Calculated properties

crystal; system; method; remark; result
gaseous Hf(OMe)4(NCMe); name: (acetonitrile)tetramethoxohafnium; G0W0@ωB97X-D3(BJ)//ωB97X-D3(BJ); not checked against measurements; "binding energy of occupied level 1 (counted from the highest, with levels of like energy grouped) 9.4 eV; binding energy of occupied level 2 (counted from the highest, with levels of like energy grouped) 9.5 eV; binding energy of occupied level 3 (counted from the highest, with levels of like energy grouped) 10.0 eV; binding energy of occupied level 4 (counted from the highest, with levels of like energy grouped) 10.4 eV; binding energy of occupied level 5 (counted from the highest, with levels of like energy grouped) 13.3 eV; binding energy of occupied level 6 (counted from the highest, with levels of like energy grouped) 14.0 eV"
gaseous Si(OMe)3(dmae); name: (2-dimethylaminoethoxy)trimethoxysilane; G0W0@ωB97X-D3(BJ)//ωB97X-D3(BJ); -; "binding energy of occupied level 1 (counted from the highest, with levels of like energy grouped) 8.5 eV; binding energy of occupied level 2 (counted from the highest, with levels of like energy grouped) 10.5 eV; binding energy of occupied level 3 (counted from the highest, with levels of like energy grouped) 11.0 eV; binding energy of occupied level 4 (counted from the highest, with levels of like energy grouped) 11.5 eV; binding energy of occupied level 5 (counted from the highest, with levels of like energy grouped) 11.8 eV; binding energy of occupied level 6 (counted from the highest, with levels of like energy grouped) 12.0 eV"
gaseous AsOI2; name: diiodooxoarsenic; G0W0@ωB97X-D3(BJ)//ωB97X-D3(BJ); not checked against measurements; "binding energy of occupied level 1 (counted from the highest, with levels of like energy grouped) 9.5 eV; binding energy of occupied level 2 (counted from the highest, with levels of like energy grouped) 10.1 eV; binding energy of occupied level 3 (counted from the highest, with levels of like energy grouped) 10.3 eV; binding energy of occupied level 4 (counted from the highest, with levels of like energy grouped) 10.3 eV; binding energy of occupied level 5 (counted from the highest, with levels of like energy grouped) 10.7 eV; binding energy of occupied level 6 (counted from the highest, with levels of like energy grouped) 10.7 eV"
gaseous TaH2Cl3; name: trichlorodihydridotantalum; G0W0@ωB97X-D3(BJ)//ωB97X-D3(BJ); not checked against measurements; "binding energy of occupied level 1 (counted from the highest, with levels of like energy grouped) 10.9 eV; binding energy of occupied level 2 (counted from the highest, with levels of like energy grouped) 12.1 eV; binding energy of occupied level 3 (counted from the highest, with levels of like energy grouped) 13.0 eV; binding energy of occupied level 4 (counted from the highest, with levels of like energy grouped) 13.0 eV; binding energy of occupied level 5 (counted from the highest, with levels of like energy grouped) 13.3 eV; binding energy of occupied level 6 (counted from the highest, with levels of like energy grouped) 13.7 eV"
gaseous Nb(NtBu)Cl; name: (tert-butylimido)chloroniobium; G0W0@ωB97X-D3(BJ)//ωB97X-D3(BJ); not checked against measurements; "binding energy of occupied level 1 (counted from the highest, with levels of like energy grouped) 7.2 eV; binding energy of occupied level 2 (counted from the highest, with levels of like energy grouped) 7.4 eV; binding energy of occupied level 3 (counted from the highest, with levels of like energy grouped) 9.6 eV; binding energy of occupied level 4 (counted from the highest, with levels of like energy grouped) 11.3 eV; binding energy of occupied level 5 (counted from the highest, with levels of like energy grouped) 12.2 eV; binding energy of occupied level 6 (counted from the highest, with levels of like energy grouped) 12.3 eV"
gaseous SbCl2I; name: dichloroiodoantimony; G0W0@ωB97X-D3(BJ)//ωB97X-D3(BJ); -; binding energy of occupied level 1 (counted from the highest, with levels of like energy grouped) 10.0 eV
gaseous Fe(CO)4(NMe3); name: tetracarbonyl(trimethylamine)iron; G0W0@ωB97X-D3(BJ)//ωB97X-D3(BJ); not checked against measurements; "binding energy of occupied level 1 (counted from the highest, with levels of like energy grouped) 7.3 eV; binding energy of occupied level 2 (counted from the highest, with levels of like energy grouped) 8.5 eV; binding energy of occupied level 3 (counted from the highest, with levels of like energy grouped) 11.1 eV; binding energy of occupied level 4 (counted from the highest, with levels of like energy grouped) 13.7 eV; binding energy of occupied level 5 (counted from the highest, with levels of like energy grouped) 14.0 eV; binding energy of occupied level 6 (counted from the highest, with levels of like energy grouped) 14.1 eV"
gaseous GaMe3(PMe3); name: trimethyl(trimethylphosphine)gallium; G0W0@ωB97X-D3(BJ)//ωB97X-D3(BJ); -; binding energy of occupied level 1 (counted from the highest, with levels of like energy grouped) 8.8 eV